transition-state theory on rev-vdW-DF2//r2SCAN+rVV10 predicts that H2 adsorbed on amorphous HfO$_{2}$ (6.7 OH nm⁻²) with co-adsorbed WCl$_{4}$ and Cl from WCl$_{5}$ dissociation (1.19 nm² cell, gas at 10 Pa) (remark: not checked against measurements; one patch of a glass that a learned potential made) has a lg θ$_{eq}$ for molecular adsorption at 250 °C, with no reactions considered of -8.5.